DFT results

Q: What does r²SCAN+D3(BJ) give for Ga2SeS4 (C2/m) (remark: doubtful: the cell and its end members may not have kept one structure)?
A: The energy of mixing ΔE_mix (reference states: Ga2Se5 and Ga2S5, both in space group C2/m) is -66.11 meV/atom.